According to r2SCAN with HSE06 band edges, a tellurium vacancy (V_Te) in W2BaTeO9 (P2_1) (growth conditions giving the lowest defect formation energy) has a formation energy with Fermi level at valence band top (charge +1) of 3.41 eV, a formation energy with Fermi level at valence band top (charge 0) of 4.70 eV, a formation energy with Fermi level at valence band top (charge -1) of 7.28 eV, a formation energy with Fermi level at valence band top (charge -2) of 8.86 eV, a formation energy with Fermi level at valence band top (charge -3) of 11.29 eV and a formation energy with Fermi level at valence band top (charge -4) of 13.59 eV.